{"formula": "tetragonal TiH2(101) deposited on orthorhombic MgGeN2(010), fit 3", "xc": "r2SCAN+rVV10", "remark": "this method failed a lab check: work of separation", "separation work [J m⁻²]": 1.85}